DFT results

MgZr₂Si (P4/mmm, tetragonal) by DFT-LDA -> ΔHf -0.34 eV/atom
ZnGaAlSeTe₃ (P1, triclinic) by r2SCAN meta-GGA -> calculated energy gap 1.77 eV